First-principles data

We ran DFT (r2SCAN) on Li2 Mg1 N2 Zn1 in R3m, rhombohedral (+3% shear strain between [11-20] and [1-100]) (remark: without LO-TO splitting) and found that its highest zone-center phonon frequency is 568 cm-1.